Calculated properties

According to r²SCAN, an O atom (bonded to 2 In and 1 Ga; 2.69 Å from the defect) at an O vacancy holding two H (charge 0; as two H on metals; the missing O was bonded to 2 In and 1 Ga; nearest metals Ga at 1.8 Å, In at 2.3 Å, In at 2.4 Å, Ga at 3.2 Å and Ga at 3.4 Å) in InGaZnO<sub>4</sub> (amorphous, low density, 5.24 g/cm³) (remark: such values missed their lab check; a learned potential made the glass) has a ¹⁷O quadrupolar coupling constant C_Q of 3.92 MHz and a quadrupolar asymmetry of 0.85.